formula; space group; functional; result
Zn2Cr7SbSe2S6; P-31m, no. 162; r²SCAN; "epitaxial strain on GaN(0001) at the optimal symmetry-conserving lattice match 0.4 %; area of the smallest interface cell matching the GaN(0001) substrate to within 2% 35 Å²; epitaxial strain on GaN(0001) (best simple symmetry-preserving lattice match) 0.4 %; misfit strain for the best simple lattice match to GaN(0001) 0.4 %"
Im-3m Mo(110) on Pnma SrZnO2(100); -; r2SCAN+rVV10; "minimum interfacial distance 1.80 Å; interfacial dipole shift 1.67 eV"